Computed values

With r2SCAN, we obtain for a neutral vacancy on the La sublattice in BaLaAuTe3 in No. 63 (36-atom host supercell) a mean outward shift of the defect site's first shell of neighbours of 0.064 Å and a largest shift of a host atom of 0.403 Å.